Simulation summary

Sn_Se in rhombohedral Bi2Se3 (on the 6c site with 3 Bi neighbours at a mean 2.85 Å) was studied in DD-RSH-CAM (remark: this charge state isn't settled), where its minimum Sn–Bi interatomic distance in charge state -1 equals 3.03 Å and its Sn displacement from the ideal lattice site, charge state -1 equals 0.58 Å.